- reaction Al(N(CH3)2)2(Cp)* → Al(N(CH3)2)(Cp)* + N(CH3)2* on Al-terminated θ-CuAl2(001): RPBE//rev-vdW-DF2 (remark: this method puts whole depositions too far uphill) reaction energy (each species adsorbed separately) -0.08 eV
- molybdenum (Mo) (Im-3m), solute element Ru at the (110)-oriented free surface, unreconstructed, with the step along [1-11], on the vicinal (5 4 -1) surface with terraces 11.5 Å wide, one Ru per 8.1 Å of step, with Ru in place of a top-layer Mo atom in the terrace's middle: PBEsol magnetic moment of Ru 0.0 μB
- the aqueous reaction H2O + SnH3(SiH3) → SiH3(OH) + SnH4, undissociated molecules at 1 mol/L in pure water, no explicit solvent: LC-ωPBE-D3(BJ)/SMD//B3LYP-D4 (remark: checked against only a few measurements) Gibbs energy of reaction at 25 °C -51.2 kJ/mol
- bare Ru(0001), diethyl disulfide adsorbed, 1.01 nm² cell: rev-vdW-DF2//r2SCAN+rVV10 (remark: this method missed its lab check on desorption) molecular adsorption energy (negative if bound) -0.65 eV
- single Ru adatom on TiN(111) with 1 ML of F occupying the sites of the next N layer, including any reaction with the surface: PBEsol (remark: the same calculation in r2SCAN+rVV10 missed its lab check; it reacts with the surface, and a lower structure may well be missing; an idealized termination) binding energy against the free atom (positive if bound) 3.42 eV
- gas-phase reaction SiCl3(CH2CH2CH3) + HOSiH2OSiH2OH → SiCl2(CH2CH2CH3)(OSiH2OSiH2OH) + HCl, path: proton relay through the neighboring OH; second reactant: a molecular model of a pair of neighbouring silanols; surface modeled: silica: PBE0-D3(BJ)//ωB97X-D3(BJ) (remark: not checked against measurements; the direct proton transfer may be lower; part of the path wasn't followed, so the barrier may be higher) activation enthalpy at 298 K (from separated reactants, singlet path) 49.4 kJ/mol
- 8-formula-unit anatase TiO2 supercell with 5 Sn substituted for Ti, one quasi-random cell, stress-free, space group P2: r2SCAN+rVV10 (remark: not checked against measurements) mean bond length of Ti 1.962 Å, effective coordination number of Ti 5.9, mean bond length of Sn 2.050 Å, effective coordination number of Sn 6
- the aqueous conversion of [Co(C2H2N3)(H2O)5]⁺ (octahedral, quartet, ligand bound by 1 ring N) to [Co(C2H2N3)(H2O)4]⁺ (trigonal bipyramidal, quartet, ligand bound by 1 ring N), balanced by liquid water; ligand, in any protonation state: 1,2,3-triazole: r2SCAN-D4/SMD//B3LYP-D4 with no outer waters (remark: not checked against measurements) standard Gibbs energy change at 25 °C 12.7 kJ/mol